First-principles data

At the RPBE//rev-vdW-DF2 level, scission of surface-bound CHCHC(O)CHCHCCH into surface-bound CHCHC(O)CHCHC and CH on Mo(110) shows an Ea from the adsorbed reactant of 0.70 eV.
According to rev-vdW-DF2, the surface reaction CHCHO_ads → C₂H₂_ads + O_ads on single-crystal Ru(10-15) (remark: this method missed its lab check) has an Ea from the adsorbed reactant of 0.60 eV.
According to optB88-vdW//rev-vdW-DF2, the surface reaction CH₃NHCH_ads → CH₃NHC_ads + H_ads on single-crystal Rh(111) (remark: the same calculation in rev-vdW-DF2 missed its lab check) has an Ea from the adsorbed reactant of 0.59 eV.
According to rev-vdW-DF2, the surface reaction CH₂C(CH₂)O_ads → CH₂C(CH)O_ads + H_ads on single-crystal Ir(111) (remark: this method missed its lab check) has an Ea from the adsorbed reactant of 1.08 eV.